Calculated properties

CeK3Pu2Se6 (C2/m, #12) was studied in r2SCAN+rVV10, where its calculated lowest direct bandgap equals 0.30 eV and its calculated E_g^SOC equals 0.35 eV.